DFT results

crystal; symmetry; system; theory; remark; result
a C vacancy near the interface of SiO2 on the polar faces of 4H-SiC; -; 0.6 Å into the 4H-SiC from interface 2, the C face, (000-1), of 4H-SiC against SiO2, at a site bonded to 4 Si; HISS; "one site in one model; the same calculation in HSE06 missed its lab check"; "position of the 0/-1 charge transition level relative to the valence-band maximum of 4H-SiC 3.34 eV; position of the -1/-2 charge transition level relative to the valence-band maximum of 4H-SiC 3.60 eV"
dissociation of adsorbed CH2CH into adsorbed CH2C and H on Ir(111); -; -; harmonic transition-state theory on rev-vdW-DF2; this method missed its lab check on barriers; "log10(k1/s⁻¹), forward step, T = 200 °C 12.1; log10(k1/s⁻¹), forward step, T = 300 °C 12.3; log10(k1/s⁻¹), forward step, T = 400 °C 12.5; log10(k_rev/s⁻¹) at 300 °C, per site at unit coverages 7.3"
a 5-layer stack of BN in Ab Ba Ac Ca Ac stacking; -; sites lettered from the bottom, anions in capitals; r2SCAN+rVV10; not checked against measurements; "EC(M) − E_vac,top -1.234 eV; fraction of the CBM probability density in layer 1 from the bottom 2 %; fraction of the CBM probability density in layer 2 from the bottom 15 %; fraction of the CBM probability density in layer 3 from the bottom 34 %; fraction of the CBM probability density in layer 4 from the bottom 39 %; fraction of the CBM probability density in layer 5 from the bottom 11 %"
the aqueous half-reaction [MoOF3(OH)(H2O)]⁻ + H⁺ + e⁻ ⇌ [MoF3(OH)2(H2O)]⁻; -; -; PBE0-D3(BJ)/SMD//B3LYP-D4 with 12 explicit outer waters; the method's mean absolute error on like measurements is 0.19 V; E° vs SHE -0.26 V
bilayer of WSSe (S-W-Se from the bottom) in AbA BcB stacking; -; sites labeled bottom to top, uppercase for anions and lowercase for cations; rev-vdW-DF2 with spin-orbit coupling; not checked against measurements; "valence band maximum at the K point with respect to the top-surface vacuum level -4.496 eV; share of the VBM partial charge density in layer 1 from the bottom 100 %; share of the VBM partial charge density in layer 2 from the bottom 0.00 %; energy of the conduction band bottom at 0.55 of the Γ-to-K line with the top-side vacuum level set to zero -3.649 eV; fraction of the CBM probability density in layer 1 from the bottom 10 %; fraction of the CBM probability density in layer 2 from the bottom 90 %"
amorphous In-Zn mixed oxide with a molar In-to-Zn ratio of 1:2; -; "Zn atom (bonded to 3 O; 3.28 Å from the defect) at interstitial H (charge +1; as a hydroxyl; nearest metals Zn at 2.3 Å, In at 2.6 Å, In at 2.8 Å, In at 2.9 Å and Zn at 3.2 Å)"; LAK on r2SCAN geometries; "such values missed their lab check; a learned potential made the glass"; ⁶⁷Zn NMR quadrupolar coupling parameter C_Q 55.4 MHz
CHCHCCH/Rh(211) adsorption system; -; -; rev-vdW-DF2; -; "closest C(ads)–Rh(surf) contact 2.00 Å; length of the longest C-H bond within the adsorbed species 1.12 Å; max. C-C bond length (adsorbate) 1.44 Å"
the gas-phase dissociative ionization e⁻ + GaMe(tBu) → GaMe⁺ + tBu + 2 e⁻; -; -; B2GP-PLYP-D3(BJ)//ωB97X-D3(BJ); not checked against measurements; Eth (thermochemical, 0 K) 8.76 eV
low-density a-InGaZnO4 (4.75 g/cm³) with interstitial H; -; -; HSE06 (relaxed in HSE06); "a learned potential made the glass; not checked against measurements; some of its traps are shallow in r2SCAN, and may ionise in a larger cell"; s.d. over sites of ΔE(hydride → OH next to two trapped electrons) for q = -1 0.45 eV
the gas-phase dissociative ionization e⁻ + AsF5 → AsF4 + F⁺ + 2 e⁻; -; -; PBE0-D3(BJ)//ωB97X-D3(BJ); not checked against measurements; Eth (thermochemical, 0 K) 21.51 eV
the gas-phase reaction PH2(vinyl) → PH3 + C2H2; -; -; transition-state theory on ωB97M-V//PBE0-D3(BJ); not checked against measurements; "log10 k_uni (s⁻¹) in the high-pressure limit at 200 °C -23.0; log10 k_uni (s⁻¹) in the high-pressure limit at 300 °C -16.7; log10 k_uni (s⁻¹) in the high-pressure limit at 400 °C -12.3"
diamond cubic elemental silicon; Fd-3m, #227; Al_Si–O_i, charge-state-specific ground-state geometry; HSE06; -; "lowest diagonal component of the elastic dipole tensor in its principal axes, for charge state +1 and a Fermi level at the valence band edge (positive if it swells the crystal) -9.3 eV; middle principal elastic dipole moment at charge +1, Fermi level at VBM (sign convention: positive expands the crystal) 11.3 eV; largest principal value of the elastic dipole tensor in charge state +1 with the Fermi level at the VBM (positive for lattice expansion) 13.8 eV"